Simulation summary

With transition-state theory on optB88-vdW//r2SCAN+rVV10, we obtain for bis(ethylcyclopentadienyl)ruthenium adsorbed on a full inhibitor layer of trichloro(propyl)silane (bound by Si(nPr)Cl3 → SiC3H7Cl2* + Cl*; 2.0 per nm²), less one molecule per cell, on bare Cu(111) (1.48 nm² cell, gas at 10 Pa) (remark: not checked against measurements; with estimated vibrations) a log10 of the equilibrium fractional coverage by the intact molecule, ignoring reactions (250 °C) of -1.9.